Simulation summary

The (100) surface of Au3CuSn4 in C2/m (5.4 Å film) was studied in PBEsol+D3(BJ), where its work function equals 4.16 eV.

Within GFN1-xTB (tight binding), trigonal Ga3Al3As5Sb in P3m1 is found to have a shear modulus (Hill average) of 23.98 GPa, a Young's modulus (Hill average) of 63.63 GPa, an elastic constant C11 of 94.04 GPa, an elastic constant C12 of 51.60 GPa, an elastic constant C13 of 33.73 GPa and an elastic constant C33 of 126.1 GPa.